Calculated properties

the Al adatom on Al/Li-terminated L12 Al3Li(110), top atoms shifted to the lowest form found in the cut's own cell; r2SCAN meta-GGA (remark: not checked against measurements; its lowest form is Al on Li's site plus Li adatom; this form of the face wouldn't be stable in equilibrium); Vineyard attempt frequency (along [001]) 4.9 THz; magnitude of the saddle's imaginary frequency (along [001]) 2.2 THz